PET-OMat-S (machine-learned potential) predicts that AlWCN in P3m1 has an elastic stiffness c44 of 30.58 GPa, an isotropic Poisson ratio (VRH) of 0.371, a speed of sound (longitudinal, polycrystalline) of 5.899 km/s, an aggregate shear-wave velocity VS of 2.669 km/s and a Debye temperature derived from elastic moduli of 392.1 K. PBEsol gives ZnSiN2 in R-3m an a-axis length of 2.821 Å and a lattice parameter c of 14.90 Å. PBE gives the (111) surface of VIr3 in Pm-3m (8.8 Å film) (remark: doubtful: it includes the strain energy of another functional's geometry) an E_surf of 2.76 J m-2. PBE gives a neutral carbon-site vacancy (V_C) (site 1 of 4) in Ti₄Mo₄C₅ in Cm, #8 (26-atom host supercell) an electronic DOS in a window of about ±0.4 eV centered on the Fermi energy of 0.624 states/eV per atom. optB86b-vdW predicts that a neutral carbon-site vacancy (V_C) (next to 6 Ta) in TiTaC₂ in R-3m, #166 (32-site supercell, all Δμ = 0 relative to the elemental phases) (remark: doubtful: it includes the strain energy of another functional's geometry) has a formation energy of 0.65 eV. PBE+D3(BJ) gives a neutral indium-on-gallium antisite (In_Ga) (site 2 of 3) in InGa₃Te₄ in P3m1, #156 (32-atom host supercell) a mean outward NN displacement Δr around the defect of 0.123 Å and a maximum host-atom displacement Δr_max of 0.166 Å. PBE predicts that GeSiO4 in P-421m has a volume of 8.9 A^3/atom. PBE0 gives a half-Heusler ScNiSb(110) slab in F-43m, #216 (19.2 Å thick film) an ionization potential (IP) of 4.26 eV. PBE+D3(BJ) predicts that a trigonal tellurium(0001) slab in P3₁21, #152 (9.9 Å thick film) has an E_surf of 0.63 J m-2. LAK gives manganese on the niobium site (Mn_Nb) in TaNbCoAl in F-43m, #216 (site fraction 1/8) (remark: doubtful: it includes the strain energy of another functional's geometry) an energy of substitution of -0.55 eV. MACE-MPA-0 (machine-learned potential) gives the (110) surface of Hf2Pd in I4/mmm (4.6 Å film) an E_surf of 1.65 J m-2. GLLB-SC predicts that AsSbS₃ in C2/m, #12 has a CBM effective mass of 0.34 m_0. PBE+rVV10L predicts that the (001) surface of rock-salt TiN in Fm-3m (4.3 Å film) has an electronic DOS in a window of about ±0.2 eV centered on the Fermi energy of 0.589 states/eV per atom. MACE-MPA-0 (machine-learned potential) gives chlorine on the boron site (Cl_B) in AlB2-type yttrium diboride (-1% (0001) epitaxial strain, dopant fraction 1/16) an energy of substitution of 2.33 eV. PBEsol predicts that the (100) surface of TaW in Cmmm (14.4 Å film) has an average nearest-neighbor distance of 2.716 Å, an extent of the slab's atomic coordinates along the surface normal of 12.71 Å and a shortest interatomic distance of 2.629 Å. optB88-vdW predicts that the (110) surface of InN in F-43m (3.5 Å film) (remark: doubtful: it includes the strain energy of another functional's geometry) has an E_surf of 1.39 J m-2. PBE gives a MnCdPI(11-20) slab in P3m1, #156 (7.8 Å thick film) (remark: doubtful: the cells may differ in a second way, such as a distortion that only some of them made, so their differences needn't come from the stated change) an E_vac − E_CBM of 4.70 eV. PET-OMAD-S (machine-learned potential) gives Mg₆SiSnGe in Imm2, #44 a formation energy per atom of -0.21 eV atom⁻¹. PET-OMat-S+D3(BJ) (machine-learned potential) gives cubic perovskite potassium nickel trifluoride a volume of 13.2 A^3/atom. r²SCAN+D3(BJ) gives a slab cut parallel to the (11-20) plane of silver (thickness ≈ 7 Å, Au substituted for the outermost Ag) (remark: doubtful) a work function φ of 4.87 eV. PBEsol+D3(BJ) gives a gamma-copper(I) bromide(110) slab (10.1 Å thick film) (remark: doubtful: it includes the strain energy of another functional's geometry) an E_surf of 0.29 J m-2. PBE predicts that Fe₃Co₂Pd in P4/mmm, #123 has an electronic DOS in a window of about ±0.4 eV centered on the Fermi energy of 0.790 states/eV per atom, a spin polarization around the Fermi energy of -58.48 % and a largest local magnetic moment (spin contribution) of 2.883 μB. PBEsol predicts that a neutral Cu-on-Si antisite (next to 3 Cu and 6 Sc) in ScCuSi in P31m (27-atom cell) has a mean outward NN displacement Δr around the defect of 0.016 Å and a maximum host-atom displacement Δr_max of 0.091 Å. PBE predicts that Sr2HfTiO6 in Fm-3m has a formation energy per atom of -3.20 eV atom⁻¹.